## trigonal BaAlGeH (P3m1), +1% (0001) biaxial strain
DFT-PBEsol results
mean electron effective mass: 0.25 m_e

## wurtzite boron nitride, -1.6% (11-20) biaxial strain
GFN1-xTB (tight binding) results
mean electron effective mass: 0.88 m_e

## rhombohedral CdInAlO4 (R3m)
DFT-r2SCAN results
mean electron effective mass: 0.26 m_e

## SrMg2N2 (P-3m1), +1.6% biaxial strain in the (0001) plane, other dimensions held
DFT (LDA) results
remark: doubtful
mean electron effective mass: 0.20 m_e

## zinc blende beryllium telluride, +2% strain along the [111] axis, no transverse cell relaxation
RPBE+D3 results
mean electron effective mass: 0.29 m_e

## tetragonal Cs2SnBr2Cl4 (I4/mmm)
optB88-vdW results
mean electron effective mass: 0.44 m_e

## zinc-blende BP (F-43m)
LDA (VWN) results
mean electron effective mass: 0.31 m_e
experiment: electron mass = 0.67 m_e (zincblende, 300 K)

## tetragonal Li2CAs2 (I4/mmm)
DFT-r2SCAN results
remark: doubtful
mean electron effective mass: 0.30 m_e

## trigonal CaAl2C2 (P-3m1)
revPBE results
mean electron effective mass: 0.39 m_e

## cubic carbon (Fd-3m), +1.6% (001) biaxial strain
revPBE results
mean electron effective mass: 0.40 m_e
experiment: unstrained C (diamond, Fd-3m): electron mass = 0.386 m_e (single crystal, conductivity, time-resolved cyclotron resonance)

## cristobalite-type boron arsenate
DFT (LDA) results
mean electron effective mass: 0.65 m_e

## cubic aluminum arsenide, +2% (111) biaxial strain
DFT-PBEsol results
mean electron effective mass: 0.32 m_e
experiment: unstrained AlAs (zinc blende, F-43m): electron mass = 0.71 m_e (density-of-states)